Calculated properties

* monoclinic hafnium(IV) oxide, Ca_Hf-La_Hf pair: r²SCAN (remark: the host may rearrange around Ca_Hf–La_Hf(-1); the host may rearrange around Ca_Hf(0)) complex binding energy (positive means attraction) for Ca_Hf^× + La_Hf′ → (Ca_Hf-La_Hf)′ 0.89 eV
* PdF4 (palladium(IV) fluoride) (space group Fdd2), (010) slab, top layer a half layer of F, then a half layer of F and Pd: r²SCAN (remark: The electron affinity lies outside the usual range, so it may be wrong) outward shift δz of outer F atoms with respect to mid-slab -0.49 Å
* CaCrO4 (calcium chromate(VI)) (space group I4_1/amd), N_O: r2SCAN with HSE06 band edges (0/-) thermodynamic transition level above the valence band edge 2.57 eV, (0/-) thermodynamic transition level below the conduction band edge 1.13 eV
* RbSn2(PO4)3 (space group R-3), H_i: HSE06 (+/-) thermodynamic transition level above the valence band edge 4.53 eV, (+/-) thermodynamic transition level below the conduction band edge 1.17 eV
* SnO (space group Pmn21), (120) surface, ending in O over Sn, from the bulk band edges: r2SCAN+rVV10 E_vac − E_VBM 5.07 eV; vs lab value: SnO (P4/nmm): ionisation energy = 4.65 eV (film, p-type, measured in air, photoelectron spectroscopy in air)
* HfZrO4 (space group Pc), Ga on Hf's site next to interstitial H, an ordered alloy: HSE06 complex binding energy (positive means attraction) for Ga_Hf^× + H_i^• → (Ga_Hf-H_i)^• 0.28 eV, complex binding energy (positive means attraction) for Ga_Hf′ + H_i^• → (Ga_Hf-H_i)^× 0.59 eV, complex binding energy (positive means attraction) for Ga_Hf′ + H_i′ → (Ga_Hf-H_i)′′ -0.01 eV
* Ni8Pd (space group I4/mmm), (301) surface, ending in Ni8Pd over Ni8Pd: r²SCAN surface energy γ 1.97 J/m2
* α-quartz silicon(IV) oxide, C_O-F_i pair: r²SCAN (remark: C_O–F_i(+3) can rearrange into a lower defect; C_O–F_i(+3) may not be converged; C_O–F_i can rearrange into a lower defect; the host may rearrange around C_O–F_i(+3)) metastable (3+/2+) thermodynamic transition level above the valence band edge 0.89 eV
* ThNI (thorium nitride iodide) (space group P4/nmm), S_N, growth conditions most conducive to defect formation: r2SCAN+rVV10 with HSE06 band edges formation energy ΔEf with the Fermi level at the center of the bandgap 0.92 eV
* black elemental phosphorus (space group Cmce), H_i, growth conditions most conducive to defect formation: r2SCAN+rVV10 with HSE06 band edges formation energy ΔEf with the Fermi level at the center of the bandgap 1.65 eV
* YTa3N6 (10-1) surface (space group P2_1/m), top layer N, then Ta, from the bulk band edges: r²SCAN E_vac − E_VBM 5.15 eV
* La3NiIr2Zn3 (space group P-62m), (11-20) surface, ending in half a plane of Zn over 2 Zn: r²SCAN WF 4.10 eV
* cinnabar mercury(II) telluride, Hg_Te: r2SCAN+rVV10 with HSE06 band edges luminescence band width at 300 K for capture of a hole by the defect with charge -2 0.23 eV
* 2H-moly disulfide, F_S-Re_Mo pair: r²SCAN (+/0) thermodynamic transition level above the valence band edge 0.16 eV, (0/-) thermodynamic transition level above the valence band edge 1.13 eV
* calcium-ferrite-type CaCr2O4 (001) surface, top layer O, then CaO: r2SCAN+U outward shift δz of outer O atoms with respect to mid-slab -0.13 Å
* B1 scandium(III) nitride, S_N: HSE06 (remark: further charges may be stable) (+/0) thermodynamic transition level above the valence band edge 0.92 eV, (+/0) thermodynamic transition level below the conduction band edge 0.00 eV
* Ba2TmNbO6 (space group Fm-3m), Ti on Nb's site: r2SCAN with HSE06 band edges unpaired electron number in the q = +1 state 0.00, unpaired electron number in the q = 0 state 1, unpaired electron number in the q = -1 state 0.00
* In2TeS4 (space group I4/m), (110) surface, ending in half a plane of Te over S, from the bulk band edges: HSE06 E_vac − E_VBM 6.07 eV
* Ti(Te0.238Se0.762)2 (space group P-3m1), random solid solution: r2SCAN+rVV10 cell volume per atom 23.5 Å³/atom
* LaMoO4 (11-1) surface (space group C2/c), top layer a half layer of O, then Mo, O, O, La, O, O, La, O, O, Mo, 2 O and Mo, from the bulk band edges: HSE06 electron affinity χ 4.70 eV
* ZrS3 (zirconium trisulphide) (space group P2_1/m), (101) slab, top layer S, then ZrS, S and S, from the bulk band edges: HSE06 E_vac − E_VBM 6.32 eV
* Zn2HfO4 (space group C2/m), (20-1) surface, ending in O over Zn: r²SCAN surface energy γ 1.17 J/m2
* wurtzite CdSe (space group P63mc), In on Cd's site, in the growth that favours it most: r2SCAN+rVV10 with HSE06 band edges defect formation energy at the valence band maximum (q = +1) -1.23 eV, defect formation energy at the valence band maximum (q = 0) 0.33 eV
* TiTe5 (041) surface (space group Cmcm), top layer Te, then Te, a half layer of Ti, Te, 2 Te, Te and 2 Te: r2SCAN+rVV10 WF 4.66 eV